Calculated properties

r²SCAN gives V2NiB2 (space group P4/mbm) an average Bader charge of V of 1.23 e, an average Bader charge of Ni of -0.42 e and an average Bader charge of B of -1.02 e.
r²SCAN predicts that K4Be3O5 (space group C2/c) has an average Bader charge of K of 0.83 e, an average Bader charge of Be of 1.73 e and an average Bader charge of O of -1.70 e.
r²SCAN gives YAgAl (space group C2/m) an average Bader charge of Y of 1.65 e, an average Bader charge of Ag of -1.63 e and an average Bader charge of Al of -0.02 e.
r2SCAN+rVV10 gives RbAgI₂ (rubidium silver iodide) (space group Cmcm, orthorhombic) an average Bader charge of Rb of 0.84 e, an average Bader charge of Ag of 0.32 e and an average Bader charge of I of -0.58 e.
r²SCAN gives ordered ScIn₀.₅Al₀.₅ (space group Cmmm, orthorhombic) an average Bader charge of Sc of 1.25 e, an average Bader charge of In of -1.38 e and an average Bader charge of Al of -1.13 e.
r²SCAN predicts that BaPt₆B₂ (barium platinum boride) (space group P6/mmm, hexagonal) has an average Bader charge of Ba of 1.32 e, an average Bader charge of Pt of -0.38 e and an average Bader charge of B of 0.48 e.
r²SCAN predicts that Ti8C4O3N (space group R-3m) has an average Bader charge of Ti of 1.77 e, an average Bader charge of C of -2.00 e, an average Bader charge of O of -1.45 e and an average Bader charge of N of -1.81 e.
r²SCAN gives Hf3GeC2 (space group P63/mmc) an average Bader charge of Hf of 1.84 e, an average Bader charge of Ge of -1.18 e and an average Bader charge of C of -2.17 e.
r²SCAN gives the Er-Pd-Cu compound ErPdCu₄ (space group F4̄3m, cubic) an average Bader charge of Er of 1.61 e, an average Bader charge of Pd of -0.67 e and an average Bader charge of Cu of -0.23 e.
r²SCAN gives the Nb-Ir-Au compound Nb₁₂IrAu₃ (space group Pmmm, orthorhombic) an average Bader charge of Nb of 0.63 e, an average Bader charge of Ir of -2.18 e and an average Bader charge of Au of -1.81 e.
r2SCAN+rVV10 predicts that KEuAg₂Te₄ (potassium europium silver telluride) (space group P4mm, tetragonal) has an average Bader charge of K of 0.79 e, an average Bader charge of Ag of 0.09 e, an average Bader charge of Eu of 1.42 e and an average Bader charge of Te of -0.60 e.
r2SCAN+rVV10 gives C12H12O6P2 (space group P21/c) an average Bader charge of C of -0.15 e, an average Bader charge of H of 0.28 e, an average Bader charge of P of 3.70 e and an average Bader charge of O of -1.49 e.
r²SCAN gives the Hf-Ti-Pt compound Hf₂TiPt₉ (space group P4/mmm, tetragonal) an average Bader charge of Hf of 2.01 e, an average Bader charge of Ti of 1.70 e and an average Bader charge of Pt of -0.64 e.
r²SCAN gives Tl₂TcF₇ (thallium technetium fluoride) (space group C2/c, monoclinic) an average Bader charge of Tl of 0.92 e, an average Bader charge of Tc of 2.67 e and an average Bader charge of F of -0.65 e.
r2SCAN+rVV10 predicts that ZrTe3 (space group P21/m) has an average Bader charge of Zr of 1.71 e and an average Bader charge of Te of -0.57 e.
r²SCAN gives the Cu-Ag compound Cu₃Ag (space group C2/m, monoclinic) an average Bader charge of Cu of 0.05 e and an average Bader charge of Ag of -0.14 e.
r²SCAN predicts that ordered Mg₀.₅Cd₀.₅S (space group P3m1, trigonal) has an average Bader charge of Mg of 1.70 e, an average Bader charge of Cd of 0.92 e and an average Bader charge of S of -1.31 e.
r2SCAN+U gives AlCrW₂O₈ (aluminum chromium tungsten oxide) (space group P2/c, monoclinic) an average Bader charge of Al of 2.60 e, an average Bader charge of Cr of 1.92 e, an average Bader charge of W of 2.90 e and an average Bader charge of O of -1.29 e.
r²SCAN predicts that La2Au7Al3 (space group P2/m) has an average Bader charge of La of 1.68 e, an average Bader charge of Au of -1.09 e and an average Bader charge of Al of 1.43 e.
r²SCAN predicts that Ba₈Nb₇O₂₄ (barium niobium oxide) (space group P3m1, trigonal) has an average Bader charge of Ba of 1.60 e, an average Bader charge of Nb of 2.63 e and an average Bader charge of O of -1.30 e.
r²SCAN predicts that YZr2Ru3 (space group P4/mmm) has an average Bader charge of Y of 1.52 e, an average Bader charge of Zr of 1.56 e and an average Bader charge of Ru of -1.55 e.
r2SCAN+U+rVV10 gives Cs₂RbCu₂Br₆ (cesium rubidium copper bromide) (space group P1̄, triclinic) an average Bader charge of Cs of 0.85 e, an average Bader charge of Rb of 0.85 e, an average Bader charge of Cu of 0.63 e and an average Bader charge of Br of -0.64 e.
r²SCAN predicts that Ni₂RhZnC (nickel rhodium zinc carbide) (space group P4/mmm, tetragonal) has an average Bader charge of Ni of 0.28 e, an average Bader charge of Rh of -0.06 e, an average Bader charge of Zn of 0.44 e and an average Bader charge of C of -0.95 e.
r²SCAN predicts that LaCo₂Ge₂ (lanthanum cobalt germanide) (space group I4/mmm, tetragonal) has an average Bader charge of La of 1.54 e, an average Bader charge of Co of -0.22 e and an average Bader charge of Ge of -0.55 e.
r2SCAN+rVV10 predicts that AgPb₂HCl₆ (space group P2₁/c, monoclinic) has an average Bader charge of Ag of 0.64 e, an average Bader charge of Pb of 1.36 e, an average Bader charge of H of 0.40 e and an average Bader charge of Cl of -0.63 e.
r²SCAN predicts that HfTiN (hafnium titanium nitride) (space group Cmmm, orthorhombic) has an average Bader charge of Hf of 0.94 e, an average Bader charge of Ti of 1.09 e and an average Bader charge of N of -2.03 e.
r2SCAN+rVV10 gives NH₄NO₃-II an average Bader charge of N of -0.13 e, an average Bader charge of H of 0.51 e and an average Bader charge of O of -0.59 e.
r²SCAN predicts that americium oxybromide (space group P4/nmm, tetragonal) has an average Bader charge of Am of 2.02 e, an average Bader charge of O of -1.29 e and an average Bader charge of Br of -0.73 e.
r²SCAN predicts that Hf2GaGe (space group P21/m) has an average Bader charge of Hf of 1.37 e, an average Bader charge of Ga of -1.18 e and an average Bader charge of Ge of -1.55 e.
r²SCAN gives the Hf-Pt compound HfPt₇ (space group I4/mmm, tetragonal) an average Bader charge of Hf of 2.01 e and an average Bader charge of Pt of -0.29 e.
r2SCAN+rVV10 gives Ba2S3 (space group Cm) an average Bader charge of Ba of 1.48 e and an average Bader charge of S of -0.98 e.
r²SCAN predicts that kappa-phase Hf₉Mo₄As has an average Bader charge of Hf of 0.82 e, an average Bader charge of Mo of -1.35 e and an average Bader charge of As of -2.02 e.